Computed values

r²SCAN + Kubo-Greenwood on PBEsol geometries run on VSi2 (P6222, hexagonal), site-exchange disorder, direction-averaged, atomic motion neglected, long-range order 0.76, ordered limit 1, random limit 0 (remark: not checked against measurements; the host has few or slow carriers, so it may be off severalfold) finished: residual resistivity ρ0 = 212 μΩ cm
r²SCAN + Kubo-Greenwood on PBEsol geometries run on Mo3Al (Pm-3n), randomly placed Mo atoms on Al sites, 12.0 per 100 lattice sites, or 48% of the Al sites, atoms at rest, averaged over directions (remark: not checked against measurements) finished: residual resistivity ρ0 = 81.0 μΩ cm, residual electrical resistivity normalized by defect concentration = 6.8 μΩ cm per % of sites
LDA + Kubo-Greenwood on PBEsol geometries run on W (Im-3m), randomly placed interstitial C atoms, 3.0 per 100 lattice sites, atoms at rest, averaged over directions (remark: not checked against measurements; spin-orbit coupling, which is left out, would probably raise it) finished: residual resistivity ρ0 = 18.7 μΩ cm, residual electrical resistivity normalized by defect concentration = 6.2 μΩ cm per % of sites
r²SCAN + Kubo-Greenwood on PBEsol geometries run on MoSi2 (I4/mmm, tetragonal), randomly distributed substitutional B on Si sites, c = 5.8/100 per lattice site, or 9% relative to Si sites only, static ions, directional average (remark: not checked against measurements; over 15% unsure, as the sampled cells differ; the extrapolation to zero broadening is over 20% unsure; the host has few or slow carriers, so it may be off severalfold) finished: residual resistivity ρ0 = 45.0 μΩ cm, residual electrical resistivity normalized by defect concentration = 7.7 μΩ cm per % of sites
PBEsol + Kubo-Greenwood run on ScAl3 (Pm-3m, cubic), random vacancies on the Al sublattice, c = 12.0/100 per lattice site, or 16% relative to Al sites only, static ions, directional average (remark: not checked against measurements) finished: residual resistivity ρ0 = 115 μΩ cm, residual electrical resistivity normalized by defect concentration = 9.6 μΩ cm per % of sites
PBEsol + Kubo-Greenwood run on NiSi2 (Fm-3m, cubic), randomly distributed substitutional B on Si sites, c = 2.9/100 per lattice site, or 4% relative to Si sites only, static ions, directional average (remark: not checked against measurements; over 15% unsure, as the sampled cells differ; the extrapolation to zero broadening is over 20% unsure; may be somewhat high, as the method gives the perfect crystal a resistivity too) finished: residual resistivity ρ0 = 4.8 μΩ cm, residual electrical resistivity normalized by defect concentration = 1.7 μΩ cm per % of sites
PBEsol + Kubo-Greenwood run on Ir65P35 as a non-crystalline solid, melt-and-quench structure, atoms held fixed (remark: the same calculation in r2SCAN missed its lab check on glasses; a learned potential made the glass) finished: residual resistivity ρ0 = 192 μΩ cm
LDA + Kubo-Greenwood on PBEsol geometries run on CaAl2 (Fd-3m, cubic), site-exchange disorder, direction-averaged, atomic motion neglected, long-range order 0.01, ordered limit 1, random limit 0 (remark: not checked against measurements; the lattice partly rebuilt itself on relaxing; a cell changed shape, which a film might not allow) finished: residual resistivity ρ0 = 149 μΩ cm
PBEsol + Kubo-Greenwood run on AlOs (Pm-3m, cubic), site-exchange disorder, direction-averaged, atomic motion neglected, long-range order 0.75, ordered limit 1, random limit 0 (remark: not checked against measurements; run without spin, though such a defect may be magnetic; spin-orbit coupling, which is left out, would probably raise it) finished: residual resistivity ρ0 = 143 μΩ cm
PBEsol + Kubo-Greenwood run on Mo (Im-3m, cubic), randomly distributed O interstitials, defect-to-lattice-site ratio 12.0:100, frozen ions, orientationally averaged (remark: not checked against measurements) finished: residual resistivity ρ0 = 73.7 μΩ cm, residual electrical resistivity normalized by defect concentration = 6.1 μΩ cm per % of sites
r²SCAN + Kubo-Greenwood on PBEsol geometries run on TiSi2 (Fddd), randomly placed interstitial C atoms, 6.2 per 100 lattice sites, atoms at rest, averaged over directions (remark: not checked against measurements; a cell changed shape, which a film might not allow) finished: residual resistivity ρ0 = 128 μΩ cm, residual electrical resistivity normalized by defect concentration = 21 μΩ cm per % of sites
r²SCAN + Kubo-Greenwood on PBEsol geometries run on RuAl as a non-crystalline solid, melt-and-quench structure, atoms held fixed (remark: this method missed its lab check on glasses; one sample is partly crystalline; a learned potential made the glass) finished: residual resistivity ρ0 = 212 μΩ cm
LDA + Kubo-Greenwood on PBEsol geometries run on NbSi2 (P6222, hexagonal), randomly distributed substitutional Nb on Si sites, c = 5.8/100 per lattice site, or 9% relative to Si sites only, static ions, directional average (remark: not checked against measurements) finished: residual resistivity ρ0 = 181 μΩ cm, residual electrical resistivity normalized by defect concentration = 31 μΩ cm per % of sites
PBEsol + Kubo-Greenwood run on Al3Ni2 (P-3m1, trigonal), randomly distributed O interstitials, 6.0 defects per 100 lattice sites, starting position selected by DFT screening, no phonons, orientationally averaged (remark: not checked against measurements; the interstitials may not be on their most stable site; another site could change it twofold or more; many interstitials left their starting site; not fully relaxed) finished: residual resistivity ρ0 = 90.0 μΩ cm, residual electrical resistivity normalized by defect concentration = 15 μΩ cm per % of sites
LDA + Kubo-Greenwood on PBEsol geometries run on YSi (Cmcm, orthorhombic), random vacancies on the Si sublattice, c = 6.2/100 per lattice site, or 12% relative to Si sites only, static ions, directional average (remark: not checked against measurements; run without spin, though such a defect may be magnetic) finished: residual resistivity ρ0 = 137 μΩ cm, residual electrical resistivity normalized by defect concentration = 22 μΩ cm per % of sites
LDA + Kubo-Greenwood on PBEsol geometries run on WSi2 (I4/mmm, tetragonal), randomly distributed N interstitials, defect-to-lattice-site ratio 12.2:100, frozen ions, orientationally averaged (remark: not checked against measurements; the true value may be far higher, owing to localization; the host has few or slow carriers, so it may be off severalfold; a cell changed shape, which a film might not allow) finished: residual resistivity ρ0 = 504 μΩ cm, residual electrical resistivity normalized by defect concentration = 41 μΩ cm per % of sites